Simulation summary

Fr3VOF5 in #107
functional: r2SCAN+U
mean atomic spin moment of vanadium including its induced spin density: 1 Bohr magnetons

Ni5RuZn4 in #123
functional: r2SCAN
local magnetic moment on Ru: 0.31 Bohr magnetons

CaYAuS3 in #63
functional: r2SCAN
electron effective mass m*: 0.69 mₑ

Cs3MoF8 in I-42m
functional: r2SCAN+U
shortest Mo–F bond length: 1.99 Å
shortest Cs–F bond length: 2.93 Å

K4Mg3VF12 in #229
functional: r2SCAN+U
volume per atom: 13.0 Å^3/atom

Na2MgH4 in I41/acd
functional: r2SCAN
E_hull: 9 meV per atom
cohesive energy: 2.17 eV/atom
calculated density: 1.45 g/cc

Nb3NiC in #63
functional: r2SCAN
shortest Nb–C bond length: 2.18 Å
shortest Nb–Ni bond length: 2.54 Å

Ru4Al3Ge in Pmmm
functional: r2SCAN
ε_2 at 0.5 eV excluding the intraband (Drude) term: 19
ε_2 at 0.75 eV excluding the intraband (Drude) term: 5.9
ε_2 at 1 eV excluding the intraband (Drude) term: 3.1
ε_2 at 1.25 eV excluding the intraband (Drude) term: 2.1
ε_2 at 1.5 eV excluding the intraband (Drude) term: 1.6
ε_2 at 2 eV excluding the intraband (Drude) term: 3.6

Sc2NiSn6 in #65
functional: r2SCAN
main component V_zz of the EFG tensor at Sc: -0.35 ×10²¹ V/m²
Sc-site field-gradient asymmetry parameter: 0.89
unsigned quadrupole coupling constant (QCC) of Sc: 1.88 MHz
highest NQR transition frequency for Sc: 0.368 MHz
main component V_zz of the EFG tensor at Ni: -1.54 ×10²¹ V/m²
Ni-site field-gradient asymmetry parameter: 0.22

LaNi3Zn2 in #191
functional: r2SCAN
unsigned quadrupole coupling constant (QCC) of Ni: 10.5 MHz
highest NQR transition frequency for Ni: 5.51 MHz
main component V_zz of the EFG tensor at Zn: -6.37 ×10²¹ V/m²
Zn-site field-gradient asymmetry parameter: 0.00
unsigned quadrupole coupling constant (QCC) of Zn: 18.8 MHz
highest NQR transition frequency for Zn: 5.63 MHz

C10H9NO3 in #2
functional: r2SCAN+rVV10
VB1–VB2 splitting: 0.02 eV

GaPTeS3 in #1
functional: r2SCAN+rVV10 shifted to the HSE06 gap
589 nm refractive index for polarization 7° off the c-axis: 2.62
RI at 589 nm (vibration direction 41° from b): 2.74
refractive index at 589 nm in a direction 49° from the a axis: 2.85